Computed values

* rhombohedral bismuth(III) selenide (R-3m, #166), Pd at an interstitial site (Pd_i): r²SCAN+rVV10 (remark: this charge state isn't settled) Bader charge on Pd for defect charge state q = +2 0.33 e
* Aurivillius-phase strontium bismuth tantalate (Cmc21, #36), Pd at an interstitial site (Pd_i): DFT-r2SCAN Bader charge on Pd for defect charge state q = +4 0.93 e, Bader charge on Pd for defect charge state q = +3 0.89 e, Bader charge on Pd for defect charge state q = +2 0.78 e, Bader charge on Pd for defect charge state q = +1 0.47 e, Bader charge on Pd for defect charge state q = 0 0.07 e